formula, case, functional, remark, result
the reaction Al(CH3)3Cl* → Al(CH3)2Cl* + CH3* on Al/Cu-terminated θ-CuAl2(101), -, harmonic transition-state theory on rev-vdW-DF2, this method missed its lab check on barriers, "base-10 logarithm of the forward reaction rate constant in s⁻¹ at 200 °C 10.8; base-10 logarithm of the forward reaction rate constant in s⁻¹ at 300 °C 11.2; base-10 logarithm of the forward reaction rate constant in s⁻¹ at 400 °C 11.4; log10 of the site-normalized backward rate constant in s⁻¹ at unit coverages, 300 °C 4.8"
surface step TiBr₄* + SiI₃* → TiBr₃* + SiBrI₃* at the Si-terminated (210) surface of TiSi (axes b < c < a), -, harmonic transition-state theory on optB88-vdW//rev-vdW-DF2, "the same calculation in rev-vdW-DF2 missed its lab check on barriers; an adsorbate has partly split; close to its periodic image, so may depend on the cell's size", "log₁₀(k1/s⁻¹), forward step, per site with θ = 1 for each adsorbed reactant, T = 200 °C 0.5; log₁₀(k1/s⁻¹), forward step, per site with θ = 1 for each adsorbed reactant, T = 300 °C 2.6; log₁₀(k1/s⁻¹), forward step, per site with θ = 1 for each adsorbed reactant, T = 400 °C 4.0; log10 of the site-normalized backward rate constant in s⁻¹ at unit coverages, 300 °C 5.8"
the reaction Ir(CH2CHCH2)2* + O* → Ir(CH2CHCH2)(CH2CCH2)* + OH* on Ir(111), -, harmonic transition-state theory on RPBE//rev-vdW-DF2, -, "log₁₀(k1/s⁻¹), forward step, per site with θ = 1 for each adsorbed reactant, T = 200 °C 1.0; log₁₀(k1/s⁻¹), forward step, per site with θ = 1 for each adsorbed reactant, T = 300 °C 3.1; log₁₀(k1/s⁻¹), forward step, per site with θ = 1 for each adsorbed reactant, T = 400 °C 4.6; log10 of the site-normalized backward rate constant in s⁻¹ at unit coverages, 300 °C 2.4"
the reaction Rh(CH2CHCH2)3* → Rh(CH2CHCH2)2* + CH2CHCH2* on Rh(111) precovered with 3.8 I per nm², 1.57 nm² cell, harmonic transition-state theory on rev-vdW-DF2, "this method missed its lab check on clean surfaces' barriers; only an estimate, as no saddle converged", "base-10 logarithm of the forward reaction rate constant in s⁻¹ at 200 °C 11.1; base-10 logarithm of the forward reaction rate constant in s⁻¹ at 300 °C 11.4; base-10 logarithm of the forward reaction rate constant in s⁻¹ at 400 °C 11.6; log10 of the site-normalized backward rate constant in s⁻¹ at unit coverages, 300 °C -5.2"
the reaction (CH3)3CNH2* → CH3C(CH2)(CH3)NH2* + H* on Mo(110) precovered with 5.3 Br per nm², 1.12 nm² cell, harmonic transition-state theory on rev-vdW-DF2, "this method missed its lab check on clean surfaces' barriers; the layer rearranges into a higher form than its reference, and a lower one may exist; may be too fast, as any rise to the separated fragments isn't counted", base-10 logarithm of the forward reaction rate constant in s⁻¹ at 200 °C 5.6; base-10 logarithm of the forward reaction rate constant in s⁻¹ at 300 °C 6.8; base-10 logarithm of the forward reaction rate constant in s⁻¹ at 400 °C 7.7
reaction NiCp(NO)* → Ni(cyclo[CCHCHCHCH])(NO)* + H* on Ni-terminated δ-Ni2Si(100) (axes b < a < c) precovered with 22.9 Ni per nm², slab area 1.05 × 10⁻¹⁴ cm² per cell, harmonic transition-state theory on optB88-vdW//rev-vdW-DF2, "the same calculation in rev-vdW-DF2 missed its lab check on clean surfaces' barriers; the program warned about an electronic state; may be too fast, as any rise to the separated fragments isn't counted", base-10 logarithm of the forward reaction rate constant in s⁻¹ at 200 °C 5.0; base-10 logarithm of the forward reaction rate constant in s⁻¹ at 300 °C 6.4; base-10 logarithm of the forward reaction rate constant in s⁻¹ at 400 °C 7.5; log10 of the reactive sticking coefficient at 300 °C 0.0
"SiH₃CH₃(ads) → SiH₂CH₃(ads) + H(ads) on CoSi₂(111) (Si termination, Co precoverage 5.4 nm⁻²)", slab area 1.12 × 10⁻¹⁴ cm² per cell, harmonic transition-state theory on rev-vdW-DF2, this method missed its lab check on clean surfaces' barriers; an adsorbed state may be short-lived; it may split as it lands; the saddle has no imaginary mode on a rigid slab, base-10 logarithm of the forward reaction rate constant in s⁻¹ at 200 °C 12.7; base-10 logarithm of the forward reaction rate constant in s⁻¹ at 300 °C 12.7; base-10 logarithm of the forward reaction rate constant in s⁻¹ at 400 °C 12.7
"elementary step SiFI₃* → SiI₃* + F* on the Si-terminated ZrSi₂(021) surface, axes c < a < b", -, harmonic transition-state theory on optB88-vdW//rev-vdW-DF2, "the same calculation in rev-vdW-DF2 missed its lab check on barriers; the path may rise further; only an estimate, as no saddle converged; further bonds break past the saddle", "base-10 logarithm of the forward reaction rate constant in s⁻¹ at 200 °C 12.0; base-10 logarithm of the forward reaction rate constant in s⁻¹ at 300 °C 12.0; base-10 logarithm of the forward reaction rate constant in s⁻¹ at 400 °C 12.0; log10 of the site-normalized backward rate constant in s⁻¹ at unit coverages, 300 °C 3.5; log10 of the reactive sticking coefficient at 300 °C 0.0"
"SiHBr₂(ads) → SiBr₂(ads) + H(ads) on HfSi(210) (Si termination, b < c < a setting)", -, harmonic transition-state theory on optB88-vdW//rev-vdW-DF2, the same calculation in rev-vdW-DF2 missed its lab check on barriers, "base-10 logarithm of the forward reaction rate constant in s⁻¹ at 200 °C 3.6; base-10 logarithm of the forward reaction rate constant in s⁻¹ at 300 °C 5.3; base-10 logarithm of the forward reaction rate constant in s⁻¹ at 400 °C 6.5; log10 of the site-normalized backward rate constant in s⁻¹ at unit coverages, 300 °C 6.6"
surface reaction SiH₃CH₃* → SiH₂CH₃* + H* on silicon-terminated Mo₃Si(110) precovered with 7.4 CH₃/nm², slab area 1.35 × 10⁻¹⁴ cm² per cell, harmonic transition-state theory on RPBE//rev-vdW-DF2, "the layer rearranges into a higher form than its reference, and a lower one may exist; the layer has a lower arrangement that the search missed; the reactant is unbound in this method, so this means little", base-10 logarithm of the forward reaction rate constant in s⁻¹ at 200 °C 10.7; base-10 logarithm of the forward reaction rate constant in s⁻¹ at 300 °C 11.2; base-10 logarithm of the forward reaction rate constant in s⁻¹ at 400 °C 11.5
the reaction Hf(CH3O)(MeCp)* → Hf(MeCp)* + CH3O* on Hf/N-terminated HfN(100), -, harmonic transition-state theory on r2SCAN+rVV10//rev-vdW-DF2, the same calculation in rev-vdW-DF2 missed its lab check on barriers, "base-10 logarithm of the forward reaction rate constant in s⁻¹ at 200 °C -4.9; base-10 logarithm of the forward reaction rate constant in s⁻¹ at 300 °C -1.9; base-10 logarithm of the forward reaction rate constant in s⁻¹ at 400 °C 0.3; log10 of the site-normalized backward rate constant in s⁻¹ at unit coverages, 300 °C 5.2"
reaction SiCl* + H* → HCl* + Si* on Si-terminated tetragonal WSi2(112) precovered with 14.5 O per nm², slab area 1.24 × 10⁻¹⁴ cm² per cell, harmonic transition-state theory on RPBE//rev-vdW-DF2, "the surface itself rearranges; the layer rearranges into a higher form than its reference, and a lower one may exist; the layer rearranges into a lower form than its reference; the layer has a lower arrangement that the search missed; the barrier may be too high, as the path starts above the reactants' lowest state; may include a further rebuilding of the surface; may be too fast, as any rise to the separated fragments isn't counted", "log₁₀(k1/s⁻¹), forward step, per site with θ = 1 for each adsorbed reactant, T = 200 °C -13.7; log₁₀(k1/s⁻¹), forward step, per site with θ = 1 for each adsorbed reactant, T = 300 °C -9.0; log₁₀(k1/s⁻¹), forward step, per site with θ = 1 for each adsorbed reactant, T = 400 °C -5.7"
reaction Ni(iPr-dad)2* → Ni(CH3CH(CH3)NCHCHNC(CH3)CH3)(iPr-dad)* + H* on Ni/Si-terminated NiSi(111) precovered with 3.9 I per nm², "1.54 nm² cell, iPr-dad: 1,4-diisopropyl-1,4-diazabutadiene", harmonic transition-state theory on r2SCAN+rVV10//rev-vdW-DF2, "the same calculation in rev-vdW-DF2 missed its lab check on clean surfaces' barriers; may be too fast, as any rise to the separated fragments isn't counted", base-10 logarithm of the forward reaction rate constant in s⁻¹ at 200 °C 8.4; base-10 logarithm of the forward reaction rate constant in s⁻¹ at 300 °C 8.9; base-10 logarithm of the forward reaction rate constant in s⁻¹ at 400 °C 9.2
*CH₃NH → *CH₃N + *H on Ni₂Al₃(101̄1) (Al-terminated), -, harmonic transition-state theory on r2SCAN+rVV10//rev-vdW-DF2, the same calculation in rev-vdW-DF2 missed its lab check on barriers, "base-10 logarithm of the forward reaction rate constant in s⁻¹ at 200 °C -1.3; base-10 logarithm of the forward reaction rate constant in s⁻¹ at 300 °C 1.3; base-10 logarithm of the forward reaction rate constant in s⁻¹ at 400 °C 3.2; log10 of the site-normalized backward rate constant in s⁻¹ at unit coverages, 300 °C -0.6"
reaction Ru(dmbd)(CO)3* + O* → Ru(dmbd)(CO)2* + CO2* on Ru(10-15), "dmbd: 2,3-dimethylbutadiene", harmonic transition-state theory on r2SCAN+rVV10//rev-vdW-DF2, "the same calculation in rev-vdW-DF2 missed its lab check on barriers; the barrier may be far too high, as the path may not begin at the reactant's lowest pose; only an estimate, as no saddle converged", "log₁₀(k1/s⁻¹), forward step, per site with θ = 1 for each adsorbed reactant, T = 200 °C -2.7; log₁₀(k1/s⁻¹), forward step, per site with θ = 1 for each adsorbed reactant, T = 300 °C 0.1; log₁₀(k1/s⁻¹), forward step, per site with θ = 1 for each adsorbed reactant, T = 400 °C 2.1"
reaction Cu(hfac)(cod)* + H* → Cu(cod)* + Hhfac* on Al/Cu-terminated η2-CuAl(001) (axes b < c < a), "Hhfac: hexafluoroacetylacetone (enol), cod: 1,5-cyclooctadiene, hfac: hexafluoroacetylacetonate", harmonic transition-state theory on RPBE//rev-vdW-DF2, "an adsorbed state has a lower form, perhaps behind a barrier; a lower path, on which other bonds change too, may exist; the path's real top is probably higher; probably too high; only an estimate, as no saddle converged", "log₁₀(k1/s⁻¹), forward step, per site with θ = 1 for each adsorbed reactant, T = 200 °C -0.9; log₁₀(k1/s⁻¹), forward step, per site with θ = 1 for each adsorbed reactant, T = 300 °C 1.8; log₁₀(k1/s⁻¹), forward step, per site with θ = 1 for each adsorbed reactant, T = 400 °C 3.6"
reaction AlH3(N(CH3)3)* → AlH2(N(CH3)3)* + H* on Al-terminated Al3Ti(110) precovered with 7.1 Br per nm², slab area 1.4 × 10⁻¹⁴ cm² per cell, harmonic transition-state theory on optB88-vdW//rev-vdW-DF2, "the same calculation in rev-vdW-DF2 missed its lab check on clean surfaces' barriers; the surface itself rearranges; an adsorbed state may be short-lived; the layer has a lower arrangement that the search missed; the layer rearranges into a higher form than its reference, and a lower one may exist; the search may have missed a lower arrangement of the layer; may include a further rebuilding of the surface; may be too fast, as any rise to the separated fragments isn't counted", base-10 logarithm of the forward reaction rate constant in s⁻¹ at 200 °C 6.3; base-10 logarithm of the forward reaction rate constant in s⁻¹ at 300 °C 7.5; base-10 logarithm of the forward reaction rate constant in s⁻¹ at 400 °C 8.3
AlBr₂I(ads) → AlBr₂(ads) + I(ads) on Al-terminated D023-ZrAl₃(110), -, harmonic transition-state theory on RPBE//rev-vdW-DF2, the saddle is mainly another motion than the bond's breaking, "base-10 logarithm of the forward reaction rate constant in s⁻¹ at 200 °C 12.0; base-10 logarithm of the forward reaction rate constant in s⁻¹ at 300 °C 12.0; base-10 logarithm of the forward reaction rate constant in s⁻¹ at 400 °C 12.1; log10 of the site-normalized backward rate constant in s⁻¹ at unit coverages, 300 °C 9.5; log10 of the reactive sticking coefficient at 300 °C 0.0"
Al–C₂H₅ scission step Al[MeC(NMe)2](C₂H₅)* → Al[MeC(NMe)2]* + C₂H₅* on RuAl(110) (Al/Ru-terminated), "Me-amd: N,N'-dimethylacetamidinate", harmonic transition-state theory on optB88-vdW//rev-vdW-DF2, the same calculation in rev-vdW-DF2 missed its lab check on barriers, "base-10 logarithm of the forward reaction rate constant in s⁻¹ at 200 °C 10.7; base-10 logarithm of the forward reaction rate constant in s⁻¹ at 300 °C 11.2; base-10 logarithm of the forward reaction rate constant in s⁻¹ at 400 °C 11.5; log10 of the site-normalized backward rate constant in s⁻¹ at unit coverages, 300 °C 11.2"
the reaction Ti(N(CH3)2)Cl2* → Ti(N(CH3)2)Cl* + Cl* on Si/Ti-terminated C54-TiSi2(131) (axes a < b < c), -, harmonic transition-state theory on optB88-vdW//rev-vdW-DF2, the same calculation in rev-vdW-DF2 missed its lab check on barriers, "base-10 logarithm of the forward reaction rate constant in s⁻¹ at 200 °C 4.1; base-10 logarithm of the forward reaction rate constant in s⁻¹ at 300 °C 5.7; base-10 logarithm of the forward reaction rate constant in s⁻¹ at 400 °C 6.8; log10 of the site-normalized backward rate constant in s⁻¹ at unit coverages, 300 °C 5.0"
"Si₃H₈(ads) → SiH₃SiH₂SiH₂(ads) + H(ads) on MoSi₂(112) (tetragonal, Si termination, F precoverage 14.5 nm⁻²)", slab area 1.24 × 10⁻¹⁴ cm² per cell, harmonic transition-state theory on optB88-vdW//rev-vdW-DF2, "the same calculation in rev-vdW-DF2 missed its lab check on clean surfaces' barriers; the surface itself rearranges; the layer rearranges into a lower form than its reference; the layer has a lower arrangement that the search missed; the barrier may be far too high, as the path may not begin at the reactant's lowest pose; counts from the reactant's rearranged layer; the top may be too high, as its layer is in a higher form than the reactant's; may include a further rebuilding of the surface", base-10 logarithm of the forward reaction rate constant in s⁻¹ at 200 °C -6.6; base-10 logarithm of the forward reaction rate constant in s⁻¹ at 300 °C -3.4; base-10 logarithm of the forward reaction rate constant in s⁻¹ at 400 °C -1.1
reaction iPr-amd* → CH3CH(CH3)NC(CH3)NC(CH3)CH3* + H* on Al-terminated NiAl(100), "iPr-amd: N,N'-diisopropylacetamidinate", harmonic transition-state theory on RPBE//rev-vdW-DF2, -, "base-10 logarithm of the forward reaction rate constant in s⁻¹ at 200 °C 2.1; base-10 logarithm of the forward reaction rate constant in s⁻¹ at 300 °C 3.8; base-10 logarithm of the forward reaction rate constant in s⁻¹ at 400 °C 5.0; log10 of the site-normalized backward rate constant in s⁻¹ at unit coverages, 300 °C 2.9"
dissociation step Al(CH₃)₃(a) → Al(CH₃)₂(a) + CH₃(a) on the Al-terminated Al₃Ta(110) slab with extra Al preadsorbed at an areal density of 17.2 nm⁻², slab area 1.4 × 10⁻¹⁴ cm² per cell, harmonic transition-state theory on RPBE//rev-vdW-DF2, the surface itself rearranges, "base-10 logarithm of the forward reaction rate constant in s⁻¹ at 200 °C 9.7; base-10 logarithm of the forward reaction rate constant in s⁻¹ at 300 °C 10.2; base-10 logarithm of the forward reaction rate constant in s⁻¹ at 400 °C 10.5; log10 of the site-normalized backward rate constant in s⁻¹ at unit coverages, 300 °C 10.5; log10 of the reactive sticking coefficient at 300 °C -7.2"
"SiH₂Cl₂* scission to SiHCl₂* + H* on Si-terminated RhSi (011) (MnP structure type, axis convention b < a < c) precovered by 10.1 F nm⁻²", slab area 1.58 × 10⁻¹⁴ cm² per cell, harmonic transition-state theory on RPBE//rev-vdW-DF2, "the surface itself rearranges; the layer rearranges into a lower form than its reference; the layer has a lower arrangement that the search missed; counts from the reactant's rearranged layer; may include a further rebuilding of the surface; the reactant is unbound in this method, so this means little", base-10 logarithm of the forward reaction rate constant in s⁻¹ at 200 °C 6.3; base-10 logarithm of the forward reaction rate constant in s⁻¹ at 300 °C 7.2; base-10 logarithm of the forward reaction rate constant in s⁻¹ at 400 °C 7.9
"Si₃H₈(ads) → SiH₃SiH₂SiH₂(ads) + H(ads) on TaSi₂(101̄2) (Si termination, Cl precoverage 9.2 nm⁻²)", slab area 1.53 × 10⁻¹⁴ cm² per cell, harmonic transition-state theory on optB88-vdW//rev-vdW-DF2, "the same calculation in rev-vdW-DF2 missed its lab check on clean surfaces' barriers; the surface itself rearranges; an adsorbed state may be short-lived; it may split as it lands; the layer has a lower arrangement that the search missed; the layer rearranges into a higher form than its reference, and a lower one may exist; may include a further rebuilding of the surface; the layer is metastable; getting through the layer probably has a higher barrier", base-10 logarithm of the forward reaction rate constant in s⁻¹ at 200 °C -0.8; base-10 logarithm of the forward reaction rate constant in s⁻¹ at 300 °C 1.2; base-10 logarithm of the forward reaction rate constant in s⁻¹ at 400 °C 2.6
surface reaction Si₂H₆* → SiH₃SiH₂* + H* over CoSi(100) (Co/Si termination) at a Me-amd coverage of 3.2 per nm², "1.56 nm² cell, Me-amd: N,N'-dimethylacetamidinate", harmonic transition-state theory on r2SCAN+rVV10//rev-vdW-DF2, the same calculation in rev-vdW-DF2 missed its lab check on clean surfaces' barriers; it may split as it lands; the layer has a lower arrangement that the search missed; the slab's lower magnetic state isn't used, base-10 logarithm of the forward reaction rate constant in s⁻¹ at 200 °C 12.4; base-10 logarithm of the forward reaction rate constant in s⁻¹ at 300 °C 12.5; base-10 logarithm of the forward reaction rate constant in s⁻¹ at 400 °C 12.7